Simulation summary

Q: What does rMS-RPBEl give for SnPbGe6Se6Te2 [Pm] (remark: doubtful: it includes the strain energy of another functional's geometry)?
A: The mixing energy relative to SnGe3Se3Te and PbGe3Se3Te in the R3m structure is 0.103 meV per atom.